Simulation summary

We ran DFT (PBEsol) on monoclinic (P21/c) Hf0.5Zr0.5O2 with Si on 6.25% of the cation sites (stress-free, one quasi-random Hf15Zr15Si2O64 cell) (remark: not checked against measurements) and found that its mean optical permittivity is 5.02.

When tetragonal (P42/nmc) Hf0.5Zr0.5O2 with Be on 3.12% of the cation sites and compensating vacancies on 1.56% of the O sites (clamped to the polar phase's (111) plane at -2% biaxial strain, in its own lowest orientation, one quasi-random Zr16Hf15BeO63 cell) is calculated with r²SCAN+rVV10 (remark: not checked against measurements; the tetragonal cell is distorted, and is tetragonal only on average), the mean optical permittivity is 4.80.